When BiAu₂K (space group No. 129) is calculated with r²SCAN+rVV10, the volume is 28 Å³ per atom.
We ran DFT (r2SCAN) on Pd₄Li₁₁ (space group No. 187) and found that its volume is 14 Å³ per atom.